| Compound | Functional | Remark | Result |
|---|---|---|---|
| Pn$\bar{3}$m SiC$_2$N$_4$(100) covered by Fm$\bar{3}$m PbSe(100) | r2SCAN+rVV10 with HSE06 band edges | - | valence offset (film less substrate) 3.28 eV; conduction offset (film less substrate) -2.13 eV |
| Pbca ZnAs(100) covered by P6/mmm Li$_3$N(10$\bar{1}$0) | r2SCAN+rVV10 with HSE06 band edges | - | valence offset (film less substrate) 0.34 eV; conduction offset (film less substrate) 1.43 eV |
| P-3m1 BaMg2Bi2(10-11) on Pm-3m Ca3PN(100) | r2SCAN+rVV10 with HSE06 band edges | this method missed its lab check | valence offset (film less substrate) 0.39 eV |
| I-42d ZnSnAs2(100) on F-43m AlAs(100), fit 2 | r2SCAN+rVV10 with HSE06 band edges | not checked against measurements | valence offset (film less substrate) 0.68 eV; conduction offset (film less substrate) -0.66 eV |
| Pnma SnSe(100) covered by R3m Sb$_2$TeSe$_2$(0001) | r2SCAN+rVV10 with HSE06 band edges | this method missed its lab check | valence offset (film less substrate) -0.23 eV; conduction offset (film less substrate) -0.87 eV |
| P6$_3$mc ZnS(0001)A [4H polytype] covered by R$\bar{3}$m YOF(0001) | r2SCAN+rVV10 with HSE06 band edges | - | valence offset (film less substrate) -1.78 eV; conduction offset (film less substrate) 1.44 eV |
| R$\bar{3}$m Bi$_2$Te$_3$(0001) covered by R3m InGaZnO$_4$(11$\bar{2}$0) | r2SCAN+rVV10 with HSE06 band edges | - | valence offset (film less substrate) -1.28 eV; conduction offset (film less substrate) 1.62 eV |
| Pnnm FeSe$_2$(101) covered by Fm$\bar{3}$m MgO(100) | r2SCAN+rVV10 with HSE06 band edges | - | valence offset (film less substrate) -0.97 eV; conduction offset (film less substrate) 4.17 eV |